Calculated properties

1. elementary step cyclo[CH2CH2CH2CH2CH2]* → cyclo[CH2CH2CH2CH2CH]* + H* on the Mo(110) surface: harmonic transition-state theory on r2SCAN+rVV10//rev-vdW-DF2 (remark: the same calculation in rev-vdW-DF2 missed its lab check on barriers) log10 k_fwd (s⁻¹) at 200 °C 7.5, log10 k_fwd (s⁻¹) at 300 °C 8.3, log10 k_fwd (s⁻¹) at 400 °C 8.8, common logarithm of the rate constant of the back reaction in s⁻¹ per site, at 300 °C and unit coverages 0.9, log₁₀ of the surface reaction probability per collision from the gas phase at 300 °C -1.9
2. H-transfer step from adsorbed CNH to the Ru(10-11) surface, CNH* → CN* + H*: harmonic transition-state theory on RPBE//rev-vdW-DF2 log10 k_fwd (s⁻¹) at 200 °C 6.7, log10 k_fwd (s⁻¹) at 300 °C 7.9, log10 k_fwd (s⁻¹) at 400 °C 8.7, common logarithm of the rate constant of the back reaction in s⁻¹ per site, at 300 °C and unit coverages 4.3